First-principles data

Na2MnSiO4 (space group Pc), at 300 kelvin
functional: r2SCAN+U
phonon thermal conductivity in the a direction inside one 100 nm grain: 3.4 W/(m·K)
intragrain lattice thermal conductivity along b for a grain size of 100 nm: 2.5 W/(m·K)
κ_L ∥ c (within one 100 nm grain): 3.5 W/(m·K)

ZrCu2Zn (space group Fm-3m)
functional: DFT-r2SCAN
ħω_ph at 50% of cumulative ρ(77 K): 8.5 meV

alpha-Bi2Se3, Bi 4f7/2 photoelectron line
functional: DFT-HSE06
binding energy relative to the valence band maximum: 156.22 eV

ScTiO3 (space group R-3)
functional: r2SCAN+U and HSE06
remark: has imaginary modes
clamped-ion dielectric permittivity ε(∞): 4.97
refractive index (RI): 2.23
birefringence magnitude: 0.072
optical reflectivity at photon energies below E_g: 0.145
α_e: 7.62 Å³ per formula unit
largest ω_LO among the polar modes: 725 cm^-1

SnMo6Se8 (space group R-3)
functional: DFT-r2SCAN
calculated energy band gap: 0.00 eV
expt.: band gap = 0 eV (PbMo6S8 type, a metal, no gap)

K4Ru(NO2)6 (space group R-3), holes
functional: HSE06 with spin–orbit coupling
remark: The holes are so heavy that they may hop rather than move in bands, which the calculation assumes
maximum PF/τ at room temperature: 0.66 ×10¹⁰ W/(m K² s)
maximum PF/τ at 600 K: 0.46 ×10¹⁰ W/(m K² s)
maximum PF/τ at 900 K: 0.58 ×10¹⁰ W/(m K² s)

La(CO3)F (space group P-62m)
functional: DFT-r2SCAN
clamped-ion dielectric permittivity ε(∞): 3.11
ionic contribution to the dielectric constant: 9.85
refractive index (RI): 1.76
birefringence magnitude: 0.123
optical reflectivity at photon energies below E_g: 0.076
α_e: 7.36 Å³ per formula unit

Suzuki phase Na6CdCl8
functional: DFT-HSE06
clamped-ion dielectric permittivity ε(∞): 2.48
refractive index (RI): 1.57
birefringence magnitude: 0.000
optical reflectivity at photon energies below E_g: 0.050
α_e: 27.8 Å³ per formula unit